First-principles data

At the rev-vdW-DF2 level, the sublimation 1/2 In2(tBu)4(C2H6NO)2(s) → InC10H24NO(g) (C2H6NO has SMILES CN(C)[O-]) (molecular crystal, space group P-1, 2 formula units per primitive cell, hypothetical packing copied from the Ga analogue) (remark: this method missed its lab check on differences between like compounds; the real compound may be bridged, and far less volatile; this functional's sublimation energies depend on the pseudopotentials) shows an E_sub (no ZPE or thermal corrections) of 146.7 kJ mol⁻¹ and a molar enthalpy of sublimation at T = 298 K, taken as the electronic sublimation energy minus 2RT of 141.7 kJ mol⁻¹.
According to r2SCAN-D4//rev-vdW-DF2, V(C₅H₅)₂F in the solid state (P2/c molecular crystal with 4 formula units in the primitive unit cell) (remark: the same calculation in rev-vdW-DF2 missed its lab check on differences between like compounds) has an E_sub (no ZPE or thermal corrections) of 100.0 kJ mol⁻¹, a molar enthalpy of sublimation at T = 298 K of 93.5 kJ mol⁻¹ and a D4 dispersion contribution to the static sublimation energy of 45.3 kJ mol⁻¹.
According to PBE0-D4//rev-vdW-DF2, solid Os(C9H12)(acac)2 (C9H12 has SMILES C1=CC2CC=CC(C1)C2) (molecular solid, space group: P-1, formula units per primitive cell: 2, packing: hypothetical, from the Ru analog) (remark: the same calculation in rev-vdW-DF2 missed its lab check on differences between like compounds) has an E_sub (no ZPE or thermal corrections) of 121.8 kJ mol⁻¹, a molar enthalpy of sublimation at T = 298 K of 116.6 kJ mol⁻¹ and a D4 dispersion contribution to the static sublimation energy of 136.6 kJ mol⁻¹.
According to r2SCAN+rVV10//rev-vdW-DF2, solid Tl(acac) (molecular crystal, space group Iba2, 4 formula units per primitive cell) (remark: the same calculation in rev-vdW-DF2 missed its lab check on differences between like compounds; the molecule's bonding changes as it leaves the crystal) has an E_sub (no ZPE or thermal corrections) of 117.8 kJ mol⁻¹ and a molar enthalpy of sublimation at T = 298 K of 112.8 kJ mol⁻¹.
At the rev-vdW-DF2 level, solid Os(C20H28) (C20H28 has SMILES CC(C)(C)C([c-]1cccc1)C([c-]1cccc1)C(C)(C)C) (molecular crystal, space group Pbca, 8 formula units per primitive cell, hypothetical packing copied from the Ru analogue) (remark: this method missed its lab check on differences between like compounds; this functional's sublimation energies depend on the pseudopotentials) shows an E_sub (no ZPE or thermal corrections) of 131.6 kJ mol⁻¹, a molar enthalpy of sublimation at T = 298 K, taken as the electronic sublimation energy minus 2RT of 126.7 kJ mol⁻¹, a ΔE (crystal → unrelaxed gas-phase molecules) of 133.7 kJ mol⁻¹ and a conformational energy change from the in-crystal to the relaxed gas-phase geometry of -2.0 kJ mol⁻¹.
At the r2SCAN+rVV10//rev-vdW-DF2 level, the sublimation 1/4 Cu4(O2CCF3)4(s) → CuC2F3O2(g) (molecular crystal, space group P21/c, 4 formula units per primitive cell, an ordered model of a disordered crystal) (remark: the same calculation in rev-vdW-DF2 missed its lab check on differences between like compounds) shows an E_sub (no ZPE or thermal corrections) of 292.7 kJ mol⁻¹ and a molar enthalpy of sublimation at T = 298 K, taken as the electronic sublimation energy minus 2RT of 287.7 kJ mol⁻¹.
According to r2SCAN-D4//rev-vdW-DF2, solid Hf(C16H34N2O2)2 (C16H34N2O2 has SMILES CN(CCN(C)CC([O-])C(C)(C)C)CC([O-])C(C)(C)C) (molecular crystal, space group P-1, 2 formula units per primitive cell, hypothetical packing copied from the Zr analogue, an ordered model of a disordered crystal) (remark: the same calculation in rev-vdW-DF2 missed its lab check on differences between like compounds) has an E_sub (no ZPE or thermal corrections) of 138.8 kJ mol⁻¹, a molar enthalpy of sublimation at T = 298 K, taken as the electronic sublimation energy minus 2RT of 133.8 kJ mol⁻¹ and a D4 dispersion contribution to the static sublimation energy of 104.8 kJ mol⁻¹.
At the r2SCAN+rVV10//rev-vdW-DF2 level, solid Fe(C14H16) (C14H16 has SMILES CC(CCc1ccc[cH-]1)c1ccc[cH-]1) (P21/c molecular crystal with 4 formula units in the primitive unit cell) (remark: the same calculation in rev-vdW-DF2 missed its lab check on differences between like compounds) shows an E_sub (no ZPE or thermal corrections) of 105.9 kJ mol⁻¹ and a molar enthalpy of sublimation at T = 298 K of 100.2 kJ mol⁻¹.
According to rev-vdW-DF2, HgI₂ sublimation (layer structure, SG I41/amd, 8 f.u./primitive cell) (remark: this method missed its lab check on differences between like compounds; this functional's sublimation energies depend on the pseudopotentials) has an E_sub (no ZPE or thermal corrections) of 86.2 kJ mol⁻¹ and a molar enthalpy of sublimation at T = 298 K of 82.6 kJ mol⁻¹.
According to PBE0-D4//rev-vdW-DF2, solid Zr(C17H29)(C7H7) (C17H29 has SMILES CC(C)(C)c1cc(C(C)(C)C)[c-](C(C)(C)C)c1, C7H7 has SMILES C1=CC=C[CH-]C=C1) (P21/c molecular crystal with 4 formula units in the primitive unit cell) (remark: the same calculation in rev-vdW-DF2 missed its lab check on differences between like compounds) has an E_sub (no ZPE or thermal corrections) of 104.7 kJ mol⁻¹, a molar enthalpy of sublimation at T = 298 K, taken as the electronic sublimation energy minus 2RT of 99.7 kJ mol⁻¹ and a D4 dispersion contribution to the static sublimation energy of 128.3 kJ mol⁻¹.
According to r2SCAN+rVV10//rev-vdW-DF2, solid Li2Pb2(OtBu)6 (P21/c molecular crystal with 2 formula units in the primitive unit cell) (remark: the same calculation in rev-vdW-DF2 missed its lab check on differences between like compounds) has an E_sub (no ZPE or thermal corrections) of 148.0 kJ mol⁻¹ and a molar enthalpy of sublimation at T = 298 K, taken as the electronic sublimation energy minus 2RT of 143.0 kJ mol⁻¹.
According to PBE0-D4//rev-vdW-DF2, solid Ru(C9H15N2Si)2(cod) (C9H15N2Si has SMILES Cc1cc[n-]c(=N[Si](C)(C)C)c1) (C2/c molecular crystal with 4 formula units in the primitive unit cell) (remark: the same calculation in rev-vdW-DF2 missed its lab check on differences between like compounds) has an E_sub (no ZPE or thermal corrections) of 141.5 kJ mol⁻¹, a molar enthalpy of sublimation at T = 298 K, taken as the electronic sublimation energy minus 2RT of 136.5 kJ mol⁻¹ and a D4 dispersion contribution to the static sublimation energy of 175.4 kJ mol⁻¹.
According to PBE0-D4//rev-vdW-DF2, the sublimation 1/3 Zn3(C5H12N3)3(Et)3(s) → ZnC7H17N3(g) (C5H12N3 has SMILES CN(C)C(=[N-])N(C)C) (P-1 molecular crystal with 2 formula units in the primitive unit cell) (remark: the same calculation in rev-vdW-DF2 missed its lab check on differences between like compounds) has an E_sub (no ZPE or thermal corrections) of 147.8 kJ mol⁻¹ and a molar enthalpy of sublimation at T = 298 K, taken as the electronic sublimation energy minus 2RT of 142.8 kJ mol⁻¹.
At the rev-vdW-DF2 level, the sublimation Ga2(C5H9O2)2(C4H9)4(s) → Ga2(C5H9O2)2(C4H9)4(g) (C5H9O2 has SMILES [O-]CC1CCCO1, C4H9 has SMILES [CH2-]C(C)C) (molecular crystal, SG P-1, 1 f.u./primitive cell, hypothetical structure modeled on the Al analog) (remark: this method missed its lab check on differences between like compounds; this functional's sublimation energies depend on the pseudopotentials) shows an E_sub (no ZPE or thermal corrections) of 169.8 kJ mol⁻¹, a molar enthalpy of sublimation at T = 298 K of 167.2 kJ mol⁻¹, a ΔE (crystal → unrelaxed gas-phase molecules) of 175.4 kJ mol⁻¹ and a conformational energy change from the in-crystal to the relaxed gas-phase geometry of -5.5 kJ mol⁻¹.
At the r2SCAN+rVV10//rev-vdW-DF2 level, the sublimation Fe2(iPr-amd)4(s) → Fe2(iPr-amd)4(g) (molecular crystal, space group C2/c, 2 formula units per primitive cell) (remark: the same calculation in rev-vdW-DF2 missed its lab check on differences between like compounds) shows an E_sub (no ZPE or thermal corrections) of 178.4 kJ mol⁻¹ and a molar enthalpy of sublimation at T = 298 K, taken as the electronic sublimation energy minus 2RT of 173.4 kJ mol⁻¹.
According to r2SCAN+rVV10//rev-vdW-DF2, Cr(C₅H₅)(CO)₃H in the solid state (P21/c molecular crystal with 4 formula units in the primitive unit cell) (remark: the same calculation in rev-vdW-DF2 missed its lab check on differences between like compounds) has an E_sub (no ZPE or thermal corrections) of 89.5 kJ mol⁻¹ and a molar enthalpy of sublimation at T = 298 K of 85.0 kJ mol⁻¹.
According to r2SCAN-D4//rev-vdW-DF2, the sublimation 1/2 Ga2(C5H12N3)2(NMe2)4(s) → GaC9H24N5(g) (C5H12N3 has SMILES CN(C)C(=[N-])N(C)C) (P-1 molecular crystal, 2 f.u. per primitive unit cell, hypothetical packing using the Al analogue as template, disorder reduced to one ordered configuration) (remark: the same calculation in rev-vdW-DF2 missed its lab check on differences between like compounds) has an E_sub (no ZPE or thermal corrections) of 184.9 kJ mol⁻¹ and a molar enthalpy of sublimation at T = 298 K, taken as the electronic sublimation energy minus 2RT of 179.9 kJ mol⁻¹.
At the rev-vdW-DF2 level, solid Fe(C11H16BO2)(C5H5) (C11H16BO2 has SMILES CC1(C)OB([c-]2cccc2)OC1(C)C) (molecular crystal, space group P21/c, 4 formula units per primitive cell) (remark: this method missed its lab check on differences between like compounds; this functional's sublimation energies depend on the pseudopotentials) shows an E_sub (no ZPE or thermal corrections) of 122.4 kJ mol⁻¹, a molar enthalpy of sublimation at T = 298 K, taken as the electronic sublimation energy minus 2RT of 117.4 kJ mol⁻¹, a ΔE (crystal → unrelaxed gas-phase molecules) of 126.6 kJ mol⁻¹ and a conformational energy change from the in-crystal to the relaxed gas-phase geometry of -4.3 kJ mol⁻¹.
According to PBE0-D4//rev-vdW-DF2, solid Nb(C9H18N)4 (C9H18N has SMILES CC(C)(C)C(=[N-])C(C)(C)C) (molecular crystal, space group Pnna, 4 formula units per primitive cell) (remark: the same calculation in rev-vdW-DF2 missed its lab check on differences between like compounds) has an E_sub (no ZPE or thermal corrections) of 139.9 kJ mol⁻¹, a molar enthalpy of sublimation at T = 298 K, taken as the electronic sublimation energy minus 2RT of 135.0 kJ mol⁻¹ and a D4 dispersion contribution to the static sublimation energy of 170.2 kJ mol⁻¹.
At the PBE0-D4//rev-vdW-DF2 level, solid Tb(thd)3(C7H10N2) (C7H10N2 has SMILES CN(C)c1ccncc1) (crystalline molecular solid of P21 symmetry, 2 formula units per primitive unit cell) (remark: the same calculation in rev-vdW-DF2 missed its lab check on differences between like compounds) shows an E_sub (no ZPE or thermal corrections) of 174.7 kJ mol⁻¹, a molar enthalpy of sublimation at T = 298 K, taken as the electronic sublimation energy minus 2RT of 169.8 kJ mol⁻¹ and a D4 dispersion contribution to the static sublimation energy of 224.2 kJ mol⁻¹.
According to PBE0-D4//rev-vdW-DF2, solid Yb(C11H24N3)(C5H5)2 (C11H24N3 has SMILES CC(C)[N-]C(=NC(C)(C)C)NC(C)C) (molecular crystal of Pbca symmetry, primitive cell containing 8 formula units) (remark: the same calculation in rev-vdW-DF2 missed its lab check on differences between like compounds) has an E_sub (no ZPE or thermal corrections) of 115.8 kJ mol⁻¹, a molar enthalpy of sublimation at T = 298 K, taken as the electronic sublimation energy minus 2RT of 110.8 kJ mol⁻¹ and a D4 dispersion contribution to the static sublimation energy of 127.0 kJ mol⁻¹.
According to r2SCAN-D4//rev-vdW-DF2, solid Ba(diglyme)2(C2H12B2N)2 (C2H12B2N has SMILES [BH3-][N+]([BH3-])(C)C) (P21/c molecular crystal with 4 formula units in the primitive unit cell) (remark: the same calculation in rev-vdW-DF2 missed its lab check on differences between like compounds) has an E_sub (no ZPE or thermal corrections) of 160.5 kJ mol⁻¹, a molar enthalpy of sublimation at T = 298 K, taken as the electronic sublimation energy minus 2RT of 155.5 kJ mol⁻¹ and a D4 dispersion contribution to the static sublimation energy of 92.5 kJ mol⁻¹.
At the r2SCAN-D4//rev-vdW-DF2 level, solid C15H39N4SbSi3 (SMILES C[Si](C)(C)[N]1CCN2CC[N]([Si](C)(C)C)[Sb]1[N]([Si](C)(C)C)CC2) (R-3 molecular crystal with 2 formula units in the primitive unit cell) (remark: the same calculation in rev-vdW-DF2 missed its lab check on differences between like compounds) shows an E_sub (no ZPE or thermal corrections) of 121.6 kJ mol⁻¹, a molar enthalpy of sublimation at T = 298 K of 117.8 kJ mol⁻¹ and a D4 dispersion contribution to the static sublimation energy of 89.8 kJ mol⁻¹.
At the r2SCAN+rVV10//rev-vdW-DF2 level, solid Gd(C13H32N3Si2)2(C6H16NSi) (C13H32N3Si2 has SMILES CC(C)N=C([N-]C(C)C)N([Si](C)(C)C)[Si](C)(C)C, C6H16NSi has SMILES CC(C)[N-][Si](C)(C)C) (molecular solid, space group: P21/c, formula units per primitive cell: 4, packing: hypothetical, from the Ce analog) (remark: the same calculation in rev-vdW-DF2 missed its lab check on differences between like compounds) shows an E_sub (no ZPE or thermal corrections) of 182.3 kJ mol⁻¹ and a molar enthalpy of sublimation at T = 298 K, taken as the electronic sublimation energy minus 2RT of 177.3 kJ mol⁻¹.
According to r2SCAN+rVV10//rev-vdW-DF2, solid Sn(C12H20P)2 (C12H20P has SMILES CC(C)(C)c1ccc(C(C)(C)C)[p-]1) (molecular crystal, P21/c, Z = 8 (primitive cell), ordered model of the disordered structure) (remark: the same calculation in rev-vdW-DF2 missed its lab check on differences between like compounds) has an E_sub (no ZPE or thermal corrections) of 140.9 kJ mol⁻¹ and a molar enthalpy of sublimation at T = 298 K, taken as the electronic sublimation energy minus 2RT of 135.9 kJ mol⁻¹.
According to r2SCAN+rVV10//rev-vdW-DF2, the sublimation Al3(CH2SiMe3)6H3(s) → Al3(CH2SiMe3)6H3(g) (CH2SiMe3 has SMILES C[Si](C)(C)[CH2-]) (molecular crystal, P21/c, Z = 4 (primitive cell), ordered model of the disordered structure) (remark: the same calculation in rev-vdW-DF2 missed its lab check on differences between like compounds) has an E_sub (no ZPE or thermal corrections) of 160.3 kJ mol⁻¹ and a molar enthalpy of sublimation at T = 298 K, taken as the electronic sublimation energy minus 2RT of 155.4 kJ mol⁻¹.
According to r2SCAN+rVV10//rev-vdW-DF2, solid Co(C6H12N3OS)3 (C6H12N3OS has SMILES CN(C)C(=O)N=C([S-])N(C)C) (molecular crystal, space group P21/c, 4 formula units per primitive cell) (remark: the same calculation in rev-vdW-DF2 missed its lab check on differences between like compounds) has an E_sub (no ZPE or thermal corrections) of 220.0 kJ mol⁻¹ and a molar enthalpy of sublimation at T = 298 K, taken as the electronic sublimation energy minus 2RT of 215.0 kJ mol⁻¹.
According to r2SCAN+rVV10//rev-vdW-DF2, solid Gd(C13H23)3 (C13H23 has SMILES C=C(C=C([CH2-])C(C)(C)C)C(C)(C)C) (molecular solid, space group: P-1, formula units per primitive cell: 2, packing: hypothetical, from the Nd analog) (remark: the same calculation in rev-vdW-DF2 missed its lab check on differences between like compounds) has an E_sub (no ZPE or thermal corrections) of 179.0 kJ mol⁻¹ and a molar enthalpy of sublimation at T = 298 K, taken as the electronic sublimation energy minus 2RT of 174.1 kJ mol⁻¹.
According to r2SCAN-D4//rev-vdW-DF2, the sublimation 1/2 V2(OiPr)8(s) → VC12H28O4(g) (molecular crystal, sp. gr. P-1, Z(primitive) = 1) (remark: the same calculation in rev-vdW-DF2 missed its lab check on differences between like compounds) has an E_sub (no ZPE or thermal corrections) of 115.6 kJ mol⁻¹ and a molar enthalpy of sublimation at T = 298 K of 111.2 kJ mol⁻¹.
According to r2SCAN+rVV10//rev-vdW-DF2, solid Ti(hmds)2(NMe2)Cl (molecular solid, space group: P21/c, formula units per primitive cell: 8, packing: hypothetical, from the Zr analog) (remark: the same calculation in rev-vdW-DF2 missed its lab check on differences between like compounds) has an E_sub (no ZPE or thermal corrections) of 130.8 kJ mol⁻¹ and a molar enthalpy of sublimation at T = 298 K, taken as the electronic sublimation energy minus 2RT of 125.9 kJ mol⁻¹.
According to rev-vdW-DF2, the sublimation 1/2 Al2(C12H26N2O2)2(Me)2(s) → AlC13H29N2O2(g) (C12H26N2O2 has SMILES CN(C)CCN(CC(C)(C)[O-])CC(C)(C)[O-]) (P21/c molecular crystal with 2 formula units in the primitive unit cell) (remark: this method missed its lab check on differences between like compounds; this functional's sublimation energies depend on the pseudopotentials) has an E_sub (no ZPE or thermal corrections) of 156.5 kJ mol⁻¹ and a molar enthalpy of sublimation at T = 298 K, taken as the electronic sublimation energy minus 2RT of 151.6 kJ mol⁻¹.
According to r2SCAN+rVV10//rev-vdW-DF2, solid Er(bipy)(C8H4F3O3)3 (C8H4F3O3 has SMILES O=C(C=C([O-])C(F)(F)F)c1ccco1) (molecular crystal, space group P21/c, 4 formula units per primitive cell, an ordered model of a disordered crystal) (remark: the same calculation in rev-vdW-DF2 missed its lab check on differences between like compounds) has an E_sub (no ZPE or thermal corrections) of 267.9 kJ mol⁻¹ and a molar enthalpy of sublimation at T = 298 K, taken as the electronic sublimation energy minus 2RT of 263.0 kJ mol⁻¹.